At the DFT-r2SCAN level, Ge at the fcc Cu Σ9 (221)[1-10] symmetric tilt GB (one solute atom per 0.77 nm²) (remark: this method missed its lab check) shows a solute segregation energy to the lowest-energy site from a substitutional site in bulk Cu (negative if bound) of -0.25 eV.